CdHg4S3Te2 [R3m], on the lattice of MgHg4S3Te2 by r2SCAN (remark: without LO-TO splitting) → ω_max(Γ) 274 cm-1
Ti2PtNiAl2 [P-6m2] by PBEsol (remark: without LO-TO splitting) → ω_max(Γ) 363 cm-1
HfZrCSe [P6_3mc] by PET-MAD-S 1.6 (machine-learned potential) (remark: without LO-TO splitting) → ω_max(Γ) 557 cm-1
Hf3ZrAl2 [P-3m1] by MACE-MPA-0 (machine-learned potential) (remark: without LO-TO splitting) → ω_max(Γ) 301 cm-1
FeIr2Cd3 [P4/mmm], on the lattice of FeIr2Al3 by MACE-MPA-0 (machine-learned potential) (remark: without LO-TO splitting) → ω_max(Γ) 341 cm-1
titanium orthosilicate [Cmmm], at 5 GPa by PBEsol (remark: without LO-TO splitting) → ω_max(Γ) 872 cm-1
Be6ZnS2Se5 [R3m] by PBEsol (remark: without LO-TO splitting) → ω_max(Γ) 621 cm-1
Cd3SeTe2 [P3m1] by r2SCAN (remark: without LO-TO splitting) → ω_max(Γ) 179 cm-1
Ba6Se3TeS2 [C2/m], -3% biaxial strain in the (001) plane, other dimensions held by PBEsol (remark: without LO-TO splitting) → ω_max(Γ) 204 cm-1
KSnFI2 [P2_1/m], -1.5% biaxial strain in the (001) plane by rVV10 (remark: without LO-TO splitting) → ω_max(Γ) 368 cm-1
Er2BiTe [R-3m], on the lattice of Y2BiTe by SevenNet-l3i5 (machine-learned potential) (remark: without LO-TO splitting) → ω_max(Γ) 88 cm-1
Sc4Co [I4/m], +1% biaxial strain in the (100) plane, other dimensions held by PBEsol (remark: without LO-TO splitting) → ω_max(Γ) 235 cm-1
MgCd4S2Te3 [R3m] by HSE06 (remark: without LO-TO splitting) → ω_max(Γ) 363 cm-1
HfZrNbTe6 [P3m1], -0.8% biaxial strain in the (0001) plane by rVV10 (remark: without LO-TO splitting) → ω_max(Γ) 226 cm-1
B2 CoFe [Pm-3m], -2.4% biaxial strain in the (110) plane by r2SCAN (remark: without LO-TO splitting) → ω_max(Γ) 313 cm-1
ZrV2CN2 [Imm2] by PBEsol (remark: without LO-TO splitting) → ω_max(Γ) 669 cm-1
Zn4Sb2IBr [I-4] by PBEsol (remark: without LO-TO splitting) → ω_max(Γ) 241 cm-1
LuInO3 [P21/m] by r2SCAN (remark: without LO-TO splitting) → ω_max(Γ) 627 cm-1
Al2TeSSe [Cc] by r2SCAN (remark: without LO-TO splitting) → ω_max(Γ) 465 cm-1
Ga2SnPbSe2 [Cm], on the lattice of Ga2SnGeSe2 by rVV10 (remark: without LO-TO splitting) → ω_max(Γ) 229 cm-1
Sc3Ru2Pt [Cmmm] by PET-OMat-S (machine-learned potential) (remark: without LO-TO splitting) → ω_max(Γ) 266 cm-1
HfZrSnS6 [Cm], -1% biaxial strain in the (001) plane by rVV10 (remark: without LO-TO splitting) → ω_max(Γ) 325 cm-1
Ba2ZnO2I2 [C2/m] by PBEsol (remark: without LO-TO splitting) → ω_max(Γ) 646 cm-1
Ag2La2ON3 [Pm] by r2SCAN (remark: without LO-TO splitting) → ω_max(Γ) 520 cm-1